Calculated properties

An H on metal at an O vacancy holding two H (charge +2) in amorphous Ga-Zn oxide (Ga:Zn = 1:2) was studied in r²SCAN (remark: such values missed their lab check, which had only other elements; a learned potential made the glass; some sites include a lasting rearrangement of the glass), where its size of the quadrupole coupling C_Q of ²H (mean over 7 sites) equals 0.059 MHz, its size of the quadrupole coupling C_Q of ²H (lowest of 7 sites) equals 0.030 MHz, its size of the quadrupole coupling C_Q of ²H (highest of 7 sites) equals 0.081 MHz and its scatter (1σ) of the size of the quadrupole coupling C_Q of ²H (over 7 sites) equals 0.017 MHz.
Within r²SCAN, an H on metal at an O vacancy holding one H (charge -1; with two electrons trapped on metals) in amorphous In-Zn-O with In:Zn = 1:5 (remark: such values missed their lab check, which had only other elements; a learned potential made the glass; most sites may ionize in a larger cell; some sites include a lasting rearrangement of the glass; most sites are probably less stable than at charge +1) is found to have a size of the quadrupole coupling C_Q of ²H (mean over 19 sites) of 0.055 MHz, a size of the quadrupole coupling C_Q of ²H (lowest of 19 sites) of 0.031 MHz, a size of the quadrupole coupling C_Q of ²H (highest of 19 sites) of 0.088 MHz, a scatter (1σ) of the size of the quadrupole coupling C_Q of ²H (over 19 sites) of 0.017 MHz, a size of the quadrupole coupling C_Q of ²H (mean over the 7 sites where it's bonded to 2 Zn) of 0.067 MHz and a size of the quadrupole coupling C_Q of ²H (mean over the 7 sites where it's bonded to 3 Zn) of 0.050 MHz.
Within HSE06 on r²SCAN geometries, a hydroxyl's H at interstitial H (charge +1) in reduced-density amorphous InGaZnO4 (ρ = 4.75 g cm⁻³) (remark: such values missed their lab check, which had only other elements; a learned potential made the glass; some sites aren't minima in HSE06; some sites include a lasting rearrangement of the glass) is found to have a size of the quadrupole coupling C_Q of ²H (mean over 33 sites) of 0.256 MHz, a size of the quadrupole coupling C_Q of ²H (lowest of 33 sites) of 0.114 MHz, a size of the quadrupole coupling C_Q of ²H (highest of 33 sites) of 0.313 MHz and a scatter (1σ) of the size of the quadrupole coupling C_Q of ²H (over 33 sites) of 0.049 MHz.
A hydroxyl's H at interstitial H (charge +1) in a-InGaZnO (In:Ga:Zn = 2:3:1) was studied in r²SCAN (remark: such values missed their lab check, which had only other elements; a learned potential made the glass; some sites aren't minima in HSE06; some sites include a lasting rearrangement of the glass), where its size of the quadrupole coupling C_Q of ²H (mean over 34 sites) equals 0.239 MHz, its size of the quadrupole coupling C_Q of ²H (lowest of 34 sites) equals 0.143 MHz, its size of the quadrupole coupling C_Q of ²H (highest of 34 sites) equals 0.285 MHz, its scatter (1σ) of the size of the quadrupole coupling C_Q of ²H (over 34 sites) equals 0.038 MHz, its size of the quadrupole coupling C_Q of ²H (mean over the 4 sites where its O is bonded to 2 Ga) equals 0.252 MHz and its size of the quadrupole coupling C_Q of ²H (mean over the 3 sites where its O is bonded to 2 In and 1 Zn) equals 0.232 MHz.
Within r²SCAN, an H on metal at an O vacancy holding one H (charge -1; with two electrons trapped on metals) in a-InGaZnO (In:Ga:Zn = 1:3:6) (remark: such values missed their lab check, which had only other elements; a learned potential made the glass; some sites may ionize in a larger cell; some sites aren't minima in HSE06; some sites include a lasting rearrangement of the glass; most sites are probably less stable than at charge +1) is found to have a size of the quadrupole coupling C_Q of ²H (mean over the 6 sites where it's bonded to 1 In and 1 Zn) of 0.065 MHz and a size of the quadrupole coupling C_Q of ²H (mean over the 11 sites where it's bonded to 2 Zn) of 0.062 MHz.